Computed values

PET-MAD-S 1.6 (machine-learned potential) run on Sc3InGa2Al4N10 (No. 5) finished: compression modulus = 175 GPa